one H substituting for O in amorphous In-Ga-Sn oxide (In:Ga:Sn = 1:1:1), average over sites / DD-PBE0 (remark: a learned potential made the glass; not checked against measurements) / reaction energy per H of filling the vacancy from H2 gas (negative if favourable) (charge 0 when empty and +1 when filled, Fermi level at the conduction band minimum) 0.07 eV / reaction energy per H of filling the vacancy from H2 gas (negative if favourable) (charge +2 when empty and +1 when filled, Fermi level at the conduction band minimum) -0.53 eV
V_O-2H complex in a-GaZnO with Ga:Zn = 1:5, average over sites / HISS (remark: a learned potential made the glass; not checked against measurements) / reaction energy per H of filling the vacancy from H2 gas (negative if favourable) (charge 0 when empty and 0 when filled, Fermi level at the conduction band minimum) -0.23 eV / reaction energy per H of filling the vacancy from H2 gas (negative if favourable) (charge +2 when empty and 0 when filled, Fermi level at the conduction band minimum) -0.99 eV